DFT results

Formula	System	Theory	Remark	F 1s core-level shift (CLS) from the line of F bound to Xe in gas-phase XeF$_{2}$ [eV]
HfO$_{2}$(001) (monoclinic, clean surface)	F atom (bonded to 2 Hf of the surface; one of 2 alike) of reacted XeF2 (split into Xe (on Hf) and 2 × F (on Hf)), θ = 0.95 nm⁻²	PBEsol ΔSCF on r²SCAN+rVV10 geometries	not checked against measurements; the surface is metastable, as it has a lower form; other products may be lower	-1.12